Simulation summary

| compound | space group | system | method | result |
|---|---|---|---|---|
| Zn₃S₂Se | Cm, monoclinic | uniaxial strain ε = -0.8% along [100] | DFT-r2SCAN | harmonic average of the effective mass of holes over crystal directions 0.422 m_0; strain energy per atom 0.396 meV per atom; uniaxial normal stress (compression negative) -0.722 GPa |
| BiSbSe₂Te | R3m, rhombohedral | - | MS2 | harmonic average of the effective mass of holes over crystal directions 0.131 m_0 |